First-principles data

Cu at the Ir/SiO₂ coincidence phase boundary, (111) plane of Ir against the O-terminated (0001) plane of α-quartz SiO₂, most stable site, solute coverage 1 atom per 0.83 nm², 13:4 coincidence cell, 13.9° rotation, SiO₂ strained -0.4% and -0.4% | r²SCAN (remark: an idealized interface, with no sites tried inside the SiO2; the partner has distorted) | solute-to-nearest-O distance for the Cu solute 1.87 Å | net Bader charge of the Cu solute 0.90 e | Cu solute Voronoi volume 11.5 Å³